Calculated properties

| Compound | Space group | System | Theory | Remark | CBM effective mass [m0] |
|---|---|---|---|---|---|
| HfSn2S4 | Pnma | carriers: electrons | HSE06 with spin-orbit coupling where it matters, over all directions | - | 0.67 |
| HgGa2Ge2Si4Se2 | P-3m1 | - | HSE06 with spin-orbit coupling where it matters, over all directions | - | 0.27 |
| CaB3O5(OH) | Pna2_1 | - | r2SCAN, without spin-orbit coupling, over all directions | - | 0.68 |
| ZnGa2GeP4 | I-42m | - | HSE06 with spin-orbit coupling where it matters, over all directions | - | 0.54 |
| Bi4Ti3O12 | I-43d | carriers: electrons | HSE06 with spin-orbit coupling where it matters, over all directions | - | 4.21 |
| Be2SnSiP4 | P-4m2 | - | HSE06 with spin-orbit coupling where it matters, over all directions | - | 0.34 |
| SrZnO2 | I-4m2 | - | HSE06 with spin-orbit coupling where it matters, over all directions | - | 0.36 |
| Ca2HfSnN4 | R-3m | - | HSE06 with spin-orbit coupling where it matters, over all directions | - | 0.49 |
| Ca2InGa2GeSi2O12F | P2_1/m | - | r2SCAN, without spin-orbit coupling, over all directions | - | 0.47 |
| WMo2O6 | P-31m | carriers: both | HSE06 with spin-orbit coupling where it matters, over all directions | without spin-orbit coupling | 1.55 |
| c-Zr3N4 | I-43d | - | HSE06 with spin-orbit coupling where it matters, over all directions | - | 0.41 |
| AlB4P4N | R3m | - | HSE06 with spin-orbit coupling where it matters, over all directions | - | 0.40 |